First-principles data

Crystal	Symmetry	System	Method	Remark	Result
YGa$_2$AlN$_4$	#111	-	DFT-LDA	-	harmonic average of the effective mass of holes over crystal directions 1.202 mₑ
ZrSi2O6	C222	+4.5% biaxial strain in the (001) plane, other dimensions held	GGA-PBE	doubtful	harmonic average of the effective mass of holes over crystal directions 2.857 mₑ; strain energy E$_s$ 44.03 meV/atom
SnSiO4	I41md	-	GGA-PBE	-	harmonic average of the effective mass of holes over crystal directions 1.466 mₑ
BiSb$_3$Se$_3$Te$_3$	#160	-	PBE+D3	doubtful: the gap is so narrow that the bands may be inverted	harmonic average of the effective mass of holes over crystal directions 0.103 mₑ